hexagonal Mn2AsTe (space group P-6m2) | r²SCAN | minimum Mn–As interatomic distance: 2.66 angstrom | minimum Mn–Te interatomic distance: 2.85 angstrom
orthorhombic ScTiN (space group Pnma) | r²SCAN | minimum Ti–N interatomic distance: 2.06 angstrom | minimum Sc–N interatomic distance: 2.19 angstrom
YBiO2S (space group P21/m) | r²SCAN | minimum Bi–O interatomic distance: 2.19 angstrom | minimum Y–O interatomic distance: 2.26 angstrom | minimum Y–S interatomic distance: 2.75 angstrom
Cu2V2O7 (space group C2/m) | r²SCAN | minimum V–O interatomic distance: 1.67 angstrom | minimum Cu–O interatomic distance: 1.89 angstrom
Cs3PaPu3Se8 (space group R-3m) | r2SCAN+rVV10 | minimum Pa–Se interatomic distance: 2.87 angstrom | minimum Pu–Se interatomic distance: 2.92 angstrom | minimum Cs–Se interatomic distance: 3.60 angstrom
monoclinic AuBiSb2 (space group C2/m) | r2SCAN+rVV10 | minimum Au–Sb interatomic distance: 2.73 angstrom | minimum Au–Bi interatomic distance: 3.02 angstrom
triclinic C15H13ClN2S (space group P-1) | r2SCAN+rVV10 | minimum C–H interatomic distance: 1.08 angstrom | minimum C–N interatomic distance: 1.34 angstrom | first-neighbor distance r(C–C): 1.37 angstrom | minimum C–S interatomic distance: 1.73 angstrom | minimum C–Cl interatomic distance: 1.74 angstrom
tetragonal CaRh2PdC (space group P4/mmm) | r²SCAN | minimum Rh–C interatomic distance: 2.05 angstrom | minimum Pd–C interatomic distance: 2.16 angstrom | minimum Ca–Pd interatomic distance: 2.89 angstrom
monoclinic K2AgCuCl6 (space group C2/m) | r2SCAN+rVV10 | minimum Cu–Cl interatomic distance: 2.30 angstrom | minimum Ag–Cl interatomic distance: 2.45 angstrom | minimum K–Cl interatomic distance: 3.26 angstrom
CrV2O6 (space group Pc) | r2SCAN+U | minimum V–O interatomic distance: 1.73 angstrom | minimum Cr–O interatomic distance: 1.92 angstrom
Ca2Pd4Ga3Al (space group P-4m2) | r²SCAN | minimum Pd–Ga interatomic distance: 2.52 angstrom | minimum Pd–Al interatomic distance: 2.55 angstrom | minimum Ca–Pd interatomic distance: 3.17 angstrom
C18H24CuN6O10 (space group P-1) | r2SCAN+rVV10 | minimum H–O interatomic distance: 0.97 angstrom | minimum H–C interatomic distance: 1.08 angstrom | minimum C–O interatomic distance: 1.25 angstrom | minimum N–C interatomic distance: 1.30 angstrom | first-neighbor distance r(C–C): 1.38 angstrom | minimum N–Cu interatomic distance: 1.96 angstrom
cubic Lu3Ni5O12 (space group Ia-3d) | r2SCAN+U | minimum Ni–O interatomic distance: 1.84 angstrom | minimum Lu–O interatomic distance: 2.29 angstrom
tetragonal RaHCl (space group P4/nmm) | r2SCAN+rVV10 | minimum Ra–H interatomic distance: 2.73 angstrom | minimum Ra–Cl interatomic distance: 3.28 angstrom
monoclinic CaPbGeO5 (space group C2/c) | r²SCAN | minimum Ge–O interatomic distance: 1.76 angstrom | minimum Pb–O interatomic distance: 2.06 angstrom | minimum Ca–O interatomic distance: 2.26 angstrom
SrCu2Bi2 (space group P21/m) | r2SCAN+rVV10 | minimum Cu–Bi interatomic distance: 2.63 angstrom | minimum Sr–Cu interatomic distance: 3.20 angstrom
monoclinic PuBr3·6H2O (space group P2/c) | r2SCAN+rVV10 | minimum O–H interatomic distance: 0.97 angstrom | minimum H–Br interatomic distance: 2.24 angstrom | minimum Pu–O interatomic distance: 2.43 angstrom
Sr2CdRhO6 (space group P21/c) | r²SCAN | minimum Rh–O interatomic distance: 1.93 angstrom | minimum Cd–O interatomic distance: 2.23 angstrom | minimum Sr–O interatomic distance: 2.49 angstrom
AuSnPSe3 (space group P-1) | r2SCAN+rVV10 | minimum P–Se interatomic distance: 2.27 angstrom | minimum Au–Se interatomic distance: 2.48 angstrom | minimum Sn–Se interatomic distance: 2.73 angstrom
cubic W12SiB6 (space group Im-3) | r²SCAN | first-neighbor distance r(B–B): 1.72 angstrom | minimum W–B interatomic distance: 2.23 angstrom | minimum W–Si interatomic distance: 2.71 angstrom
tetragonal TaPd2Pt (space group I4/mmm) | r²SCAN | first-neighbor distance r(Pd–Pd): 2.75 angstrom | minimum Ta–Pt interatomic distance: 2.75 angstrom
orthorhombic GdY2PtAu2In3 (space group Amm2) | r²SCAN | minimum Pt–In interatomic distance: 2.78 angstrom | minimum Au–In interatomic distance: 2.91 angstrom | minimum Y–Au interatomic distance: 3.06 angstrom | minimum Gd–Au interatomic distance: 3.08 angstrom
monoclinic C6H10O3 (space group C2/c) | r2SCAN+rVV10 | minimum H–O interatomic distance: 0.99 angstrom | minimum C–H interatomic distance: 1.09 angstrom | minimum C–O interatomic distance: 1.23 angstrom
tetragonal Y5Co2Zn (space group I4/mcm) | r²SCAN | first-neighbor distance r(Co–Co): 2.26 angstrom | minimum Y–Co interatomic distance: 2.85 angstrom | minimum Y–Zn interatomic distance: 3.17 angstrom